Computed values

At the r²SCAN level, ThNi$_2$Ge$_2$ (space group I4/mmm, tetragonal) (ε$_{biax}$ = +1.5% in the (001) plane) (remark: without LO-TO splitting) shows a highest Γ-point phonon frequency of 239 cm-1.

At the GGA-PBEsol level, a free-standing 2D crystal of niobium(IV) selenide (remark: without LO-TO splitting) shows a highest Γ-point phonon frequency of 295 cm-1.

At the GGA-PBE level, ordered In$_{0.5}$Ga$_{0.5}$P$_{0.5}$Sb$_{0.5}$ (space group Pmm2, orthorhombic) (remark: without LO-TO splitting) shows a highest Γ-point phonon frequency of 288 cm-1.

At the r²SCAN level, Ru$_3$Ni (space group P-6m2, hexagonal) (remark: without LO-TO splitting) shows a highest Γ-point phonon frequency of 274 cm-1.

According to MACE-MPA-0 (machine-learned potential), Ti2SnO (space group Cmmm) (remark: without LO-TO splitting) has a highest Γ-point phonon frequency of 456 cm-1.

According to MACE-MPA-0 (machine-learned potential), CaNbO2S (space group P4/mmm) (remark: without LO-TO splitting) has a highest Γ-point phonon frequency of 490 cm-1.

According to PET-OMAD-S (machine-learned potential), GaAl$_2$PAs$_2$ (space group I-4m2, tetragonal) (ε$_{biax}$ = +3% in the (001) plane) (remark: without LO-TO splitting) has a highest Γ-point phonon frequency of 391 cm-1.

At the PET-OMat-S (machine-learned potential) level, Fe$_2$PtNi$_5$ (space group Pmmm, orthorhombic) (remark: without LO-TO splitting) shows a highest Γ-point phonon frequency of 261 cm-1.

According to GGA-PBE, LuScO3 (space group I4/mcm) (remark: without LO-TO splitting) has a highest Γ-point phonon frequency of 816 cm-1.

At the rigid-ion Morse (force field) level, ordered NiZr$_{0.5}$Ti$_{0.5}$O$_3$ (space group R3, rhombohedral) (remark: without LO-TO splitting) shows a highest Γ-point phonon frequency of 800 cm-1.

At the Stillinger-Weber (force field) level, Cd$_6$Se$_5$Te (space group Cm, monoclinic) (remark: without LO-TO splitting) shows a highest Γ-point phonon frequency of 255 cm-1.

At the GGA-PBE level, AlB2-type ZrB2 (space group P6/mmm) (remark: without LO-TO splitting) shows a highest Γ-point phonon frequency of 772 cm-1.